Simulation summary

crystal & symmetry & system & functional & result \\
\hline
GaLa$_{3}$Ge & Pmmn, orthorhombic & - & DFT-r2SCAN & Ga–Ge nearest-neighbor distance 2.64 Å; La–Ga nearest-neighbor distance 3.15 Å \\
Ca2FeAlAsO3 & P4/nmm & - & DFT-r2SCAN & average Ca Bader charge 1.54 e; average Fe Bader charge 0.45 e; average Al Bader charge 2.56 e; average As Bader charge -1.17 e; average O Bader charge -1.64 e \\
AgTl$_{2}$F$_{7}$ & Cmmm, orthorhombic & - & DFT-r2SCAN & E$_{form}$ -1.78 eV/atom \\
Tl2AgBaBr5 & Cmc21 & - & r2SCAN+rVV10 & average Tl Bader charge 0.68 e; average Ag Bader charge 0.46 e; average Ba Bader charge 1.55 e; average Br Bader charge -0.67 e \\
La2YB10O19 & C2 & - & DFT-r2SCAN & net spin moment 0.03 Bohr magnetons per atom \\
RbCON4H & P-1 & - & DFT-r2SCAN & elastic constant C$_{11}$ 94.8 GPa; elastic constant C$_{12}$ 18.0 GPa; elastic constant C$_{13}$ 9.4 GPa; elastic constant C$_{22}$ 36.0 GPa; elastic constant C$_{23}$ 9.8 GPa; elastic constant C$_{33}$ 13.7 GPa \\
ScCdBaF$_{7}$ & Cmcm, orthorhombic & - & DFT-r2SCAN & E$_{form}$ -3.74 eV/atom \\
SnRuSc & Cmcm, orthorhombic & - & DFT-r2SCAN & R(450 nm) 51 %; R(550 nm) 51 %; R(633 nm) 50 %; R(650 nm) 50 % \\
RuNiLaAs$_{2}$ & P4/nmm, tetragonal & 99Ru Mössbauer effect & DFT-r2SCAN & Ru Mössbauer isomer shift with respect to ruthenium metal -0.58 mm/s; ruthenium nuclear quadrupole coupling e²Qq -0.04 mm/s; EFG tensor eigenvalue V$_{zz}$ for Ru -0.48 ×10²¹ V/m²; EFG asymmetry parameter η at the Ru site 0.00 \\
Ca2PdZn7 & P-4m2 & - & DFT-r2SCAN & modulus of rigidity 20.8 GPa; tensile modulus 56.6 GPa; Poisson's ratio σ 0.36; density ρ 5.80 g/cm³; modulus of hydrostatic compression 67.0 GPa; universal anisotropy index A^U 0.38 \\
Sc$_{5}$CSe$_{5}$ & C2/m, monoclinic & - & DFT-r2SCAN & plasma frequency ω$_{p}$ 2.55 eV; root mean square (RMS) electron velocity on the Fermi surface 4.45 ×10⁵ m/s; resistivity–mean free path product (ρλ) 34.8 ×10⁻¹⁶ Ω m²; smallest intraband plasma frequency 2.20 eV; ħω_p (max) 3.01 eV; ρ × λ (best axis) 26.9 ×10⁻¹⁶ Ω m² \\
SrPd2Al & R-3m & - & DFT-r2SCAN & computed band gap 0.00 eV \\
AgRbS$_{3}$ & C2/c, monoclinic & - & r2SCAN+rVV10 & ⟨V$_{Bader}$⟩(Rb) 27.8 Å^3; ⟨V$_{Bader}$⟩(Ag) 23.7 Å^3; ⟨V$_{Bader}$⟩(S) 26.0 Å^3 \\
Li3Ce2AgS6 & C2/m & - & DFT-r2SCAN & average Li Bader charge 0.91 e; average Ag Bader charge 0.47 e; average Ce Bader charge 1.94 e; average S Bader charge -1.18 e \\
AuCs$_{3}$Cl$_{2}$ & Immm, orthorhombic & - & r2SCAN+rVV10 & modulus of rigidity 5.7 GPa; tensile modulus 15.2 GPa; Poisson's ratio σ 0.32; density ρ 4.32 g/cm³; modulus of hydrostatic compression 14.5 GPa; universal anisotropy index A^U 6.6 \\
ScMgRuPt & F-43m & - & DFT-r2SCAN & unscreened free-carrier plasma energy ħω_p 6.23 eV; lowest-energy plasmon 11.84 eV; LSPR quality factor −ε′/ε″ (λ = 633 nm) 0.33; solar absorptance α$_{s}$ (opaque) 39 %; visible light transmittance of a 10 nm film 35 %; mean interband ε″ (800–2500 nm) 20 \\